Calculated properties

At the DFT-LDA level, CaSr5As4P2 (No. 38) (remark: doubtful: it includes the strain energy of another functional's geometry) shows a mixing energy relative to Ca3As2P and Sr3As2P in the P-62m structure of 6.137 meV per atom.